Compound  Symmetry  System  Functional  Remark  Surface energy [J/m2]
Lu2MnSn2  C2/m, #12  (001) surface  r²SCAN  -  0.96
Sr2TiRuO6  P4/mmm  (100) surface  r²SCAN  -  1.25
Nb5N6  P63/mcm  (11-22) surface  r²SCAN  -  2.15
orthorhombic CdP2  -  (100) surface  r2SCAN+rVV10  -  0.62
ScRh3Al2  P-3m1  (10-14) surface  r²SCAN  -  1.96
Li3AgSe2  Ibam, #72  (120) surface  r²SCAN  -  0.46
Na2AgF4  P21/c, #14  (10-2) surface  r²SCAN  -  0.28
Fe4Ti2O9  Cc, #9  (110) surface  r²SCAN  -  1.16
TlFeO3  Pnma, #62  (120) surface  r2SCAN+U  -  1.09
Mn2Fe3  C2/c, #15  (112) surface  r²SCAN  -  1.93
V8N  P42/mnm, #136  (100) surface  r²SCAN  -  2.93
Ti5SnSb2  I4/mcm, #140  (111) surface  r²SCAN  -  1.27
CF4  C2/c, #15  (100) surface  r2SCAN+D4  -  0.06
NdMg2FeO6  Pc, #7  (111) surface  r²SCAN  may be polar  1.34
CaMg2Sb2  P-3m1, #164  (10-11) surface  r²SCAN  -  0.46
Al2SiTe  I-42d, #122  (102) surface  r2SCAN+rVV10  -  0.88
Ir4ZnAl3  Pmmm  (001) surface  r²SCAN  -  2.16
Ti3Nb2Mo  P21/m  (013) surface  r²SCAN  -  2.22
LaSiTe3  P21/c  (110) surface  r2SCAN+rVV10  -  0.53
Fe3GaAl2  P4/mmm  (103) surface  r²SCAN  -  1.49
Cu2V2O7  Fdd2, #43  (130) surface  r²SCAN  perhaps lowered by a distortion  0.57
Mn3Nb6O11  P-3m1  (0001) surface  r²SCAN  may be polar  1.21
MnFe4Ga  P-1, #2  (11-1) surface  r²SCAN  -  2.13
Ti4SiN3  P63/mmc  (20-23) surface  PBEsol  -  2.10
GdZnGaGe2  P3m1, #156  (10-12) surface  r²SCAN  -  0.85
NiCd3  P42/mnm  (221) surface, no spin  r²SCAN  -  0.97
Ca5MnO6  C2/m  (51-1) surface  r²SCAN  -  0.75
HfMoP  P-62m, #189  (21-31) surface  r²SCAN  -  2.53
Pt4Si  P4/nmm  (111) surface  r²SCAN  -  1.74
ScFeGe  P-62m, #189  (21-31) surface  r²SCAN  -  1.65
Fe4Ni5  I4/mmm, #139  (110) surface  r²SCAN  -  2.56
AgTaF6  P42/mcm, #132  (112) surface  r2SCAN+rVV10  -  0.29